First-principles data

hexagonal Ta2Nb3VN6 (space group P-6m2, #187); DFT (PBEsol); bulk resistivity at room temperature: 24.0 micro-ohm cm
orthorhombic VMoIrAu (space group Pmmm, #47), with the lattice vectors of VMoIrRh; DFT (PBEsol); bulk resistivity at room temperature: 19.2 micro-ohm cm
La2CuAu (space group Amm2), on the lattice of La2PtAu; DFT (r2SCAN); bulk resistivity at room temperature: 37.0 micro-ohm cm
orthorhombic HfVW2 (space group Cmmm, #65); DFT (r2SCAN); bulk resistivity at room temperature: 18.3 micro-ohm cm
orthorhombic TaTiN2 (space group Cmc21, #36); DFT (PBEsol); bulk resistivity at room temperature: 27.0 micro-ohm cm
tetragonal TiNbRu4Al2 (space group P4/mmm, #123); DFT (r2SCAN); bulk resistivity at room temperature: 20.6 micro-ohm cm
B19 MoIr; DFT (PBEsol); bulk resistivity at room temperature: 10.0 micro-ohm cm
cubic CaMgAl4 (space group F-43m, #216); DFT (r2SCAN); bulk resistivity at room temperature: 11.6 micro-ohm cm
hexagonal SrNiCuSi (space group P-6m2, #187); DFT (r2SCAN); bulk resistivity at room temperature: 13.2 micro-ohm cm
monoclinic Zr2TaC2 (space group C2/c, #15), with the lattice vectors of Ti2TaC2; DFT (PBEsol); bulk resistivity at room temperature: 21.3 micro-ohm cm
tetragonal ordered Mg0.5Cd0.5Y (space group P4mm, #99); DFT (PBEsol); bulk resistivity at room temperature: 40.8 micro-ohm cm
tetragonal SrAuSn3 (space group I4mm, #107); DFT (r2SCAN); bulk resistivity at room temperature: 32.8 micro-ohm cm
tetragonal NiAu2Zn3 (space group P4/mmm, #123); DFT (r2SCAN); bulk resistivity at room temperature: 9.1 micro-ohm cm
tetragonal YPt3P (space group I4mm, #107); DFT (PBEsol); bulk resistivity at room temperature: 21.7 micro-ohm cm
hexagonal Au3Ag3Sn2 (space group P-6m2, #187), with the lattice vectors of Ni3Ag3Sn2; DFT (PBEsol); bulk resistivity at room temperature: 6.4 micro-ohm cm
tetragonal AuZnAl4 (space group I41/amd, #141), with the lattice vectors of NiZnAl4; DFT (r2SCAN); bulk resistivity at room temperature: 6.2 micro-ohm cm
tetragonal LaPdGeN (space group P4/nmm, #129); DFT (r2SCAN); bulk resistivity at room temperature: 43.5 micro-ohm cm
hexagonal V4GaAlN2 (space group P-6m2, #187); DFT (r2SCAN); bulk resistivity at room temperature: 29.3 micro-ohm cm
WNi2 (space group Cmcm); DFT (r2SCAN); bulk resistivity at room temperature: 18.1 micro-ohm cm
orthorhombic TiV2Si6 (space group C222, #21); DFT (PBEsol); bulk resistivity at room temperature: 18.0 micro-ohm cm
tetragonal NbRhPtAg (space group I-4m2, #119); DFT (r2SCAN); bulk resistivity at room temperature: 10.6 micro-ohm cm
MgCu5 (space group P6/mmm); DFT (r2SCAN); bulk resistivity at room temperature: 7.1 micro-ohm cm
trigonal In2GaTe3 (space group P-3m1, #164), (0001) in-plane biaxial strain of -2%; DFT (PBEsol); bulk resistivity at room temperature: 19.6 micro-ohm cm
Hf3IrAl3Si2 (space group P-62m); DFT (r2SCAN); bulk resistivity at room temperature: 130.6 micro-ohm cm
bcc molybdenum, (111) in-plane biaxial strain of -0.8%; DFT (r2SCAN); bulk resistivity at room temperature: 5.2 micro-ohm cm; vs expt.: unstrained Mo (Im-3m): resistivity = 5.17 μΩ cm (273 K)
VNb2Mo5 (space group I4/mmm); DFT (PBEsol); bulk resistivity at room temperature: 4.7 micro-ohm cm
CuInSb (space group P4/nmm); DFT (PBEsol); bulk resistivity at room temperature: 9.7 micro-ohm cm
LaRu2Al2B (space group P4/mmm); DFT (PBEsol); bulk resistivity at room temperature: 25.9 micro-ohm cm
Ta2Ru2PtCo3 (space group C2/m); DFT (PBEsol); bulk resistivity at room temperature: 20.4 micro-ohm cm
tetragonal W2MoB2 (space group P4/mbm, #127); DFT (r2SCAN); bulk resistivity at room temperature: 20.1 micro-ohm cm
TaZrVN3 (space group P3), on the lattice of TaNbVN3; DFT (r2SCAN); bulk resistivity at room temperature: 51.0 micro-ohm cm
La3ZnN (space group P4/mmm); DFT (r2SCAN); bulk resistivity at room temperature: 70.2 micro-ohm cm